Computed values

Fd-3m MgSc2S4(100) on P2/c YTaO4(001) was studied in r2SCAN+rVV10, where its ideal work of separation (W_sep) equals 1.23 J/m^2, its minimum distance across the interface d_min equals 2.04 Å and its potential step due to the interface dipole equals 1.72 eV.

the ditantalum nitride (11-2-1) [P-31m]/lead(II) oxide (100) [Pbcm] interface was studied in r2SCAN+rVV10, where its minimum distance across the interface d_min equals 1.94 Å and its potential step due to the interface dipole equals 1.63 eV.

Within r²SCAN, Ru in the Ag matrix is found to have a concentration derivative of the stacking fault energy of 5.154 mJ/m² per at.%, a stacking fault energy at zero solute concentration of 18.212 mJ/m² and a solute misfit volume of -2.794 Å^3.

Within r2SCAN+rVV10 with HSE06 band edges, Ti2AlC (0001) [P63/mmc] on thallium iodide (010) [Cmcm] (remark: this method failed a lab check: a barrier's change between two metals on one substrate) is found to have a hole Schottky barrier of 1.12 eV.